First-principles data

Formula & Space group & System & Method & Result \\
\hline
GeSi₂O₆ & C2, #5 & biaxial ε_∥ = -1%, (001) plane & DFT-r2SCAN & computed E_g (direct) 5.689 eV \\
La2YLuO6 & P3m1 & at 6 GPa & MACE-MPA-0 (machine-learned potential) & V/N 14.2 A^3/atom \\
Na₉Sn₄ & Cmcm, #63 & biaxial ε_∥ = +2%, (001) plane & PET-MAD-S 1.6 (machine-learned potential) & strain energy per atom 3.666 meV per atom; avg. in-plane stress (+ = tension) 1.002 GPa \\
NaLaTi₂S₆ & Amm2, #38 & - & DFT-PBE & formation energy -1.37 eV atom⁻¹ \\